Calculated properties

Formula  Space group  Case  Functional  Defect formation energy [eV]
MoEuO4Cl  C2/m  neutral vacant oxygen site (site 3 of 3), 28-atom cell, μ_i = μ_i(pure element)  DFT-r2SCAN  1.96
ordered In0.5Ga0.5Se0.25Te0.75  P3m1  neutral indium-on-gallium antisite (next to 1 In and 3 Se), 32-atom cell, μ_i = μ_i(pure element)  rVV10  -0.11